DFT results

| Compound | Method | Remark | Result |
|---|---|---|---|
| Fddd Sc2Se3(001) on Fd-3m Si(110), fit 2 | r2SCAN+rVV10 | - | work per unit area to separate the interface into two free surfaces 1.09 J m⁻²; minimum interfacial distance 2.40 Å; interface dipole barrier -0.787 eV |
| film of Fd3̄m ZnRh₂O₄(110) on Fm3̄m AgBr(110), coincidence cell 2 | r2SCAN+rVV10 | - | work per unit area to separate the interface into two free surfaces 1.70 J m⁻²; minimum interfacial distance 2.26 Å; interface dipole barrier 0.402 eV |
| film of P6₃/mmc Ta₂AlC(0001) on P6/mmm TaB₂(0001) | r2SCAN+rVV10 | - | work per unit area to separate the interface into two free surfaces 6.83 J m⁻²; minimum interfacial distance 3.00 Å; work function difference (Ta₂AlC minus TaB₂) 0.234 eV |
| film of Pm3̄n W(110) on F4̄3m TiPtGe(110) | r2SCAN+rVV10 | this method failed a lab check: work of separation | work per unit area to separate the interface into two free surfaces 4.26 J m⁻² |